First-principles data

When GaZnPdRh (P4mm) is calculated with r2SCAN meta-GGA, the interband part of Im ε(ω) at a photon energy of 0.5 eV is 27, the interband part of Im ε(ω) at a photon energy of 0.75 eV is 32, the interband part of Im ε(ω) at a photon energy of 1 eV is 23, the interband part of Im ε(ω) at a photon energy of 1.25 eV is 17, the interband part of Im ε(ω) at a photon energy of 1.5 eV is 16 and the interband part of Im ε(ω) at a photon energy of 2 eV is 12.